dried amorphous SiO2, with strained, exposed Si and 1.4 free OH per nm², C atom (bonded to 3 H and C; 0.4 Å below the adsorbate-free surface's top heavy atom; one of 2 alike) of intact adsorbed AlEt3, coverage 0.69 per nm²
functional: r²SCAN+rVV10
remark: one small patch, and a learned potential made the glass; the surface is metastable, as it has a lower form; at best metastable, as a reacted form is lower
bond length C-H: 1.10 Å
bond length C-C: 1.54 Å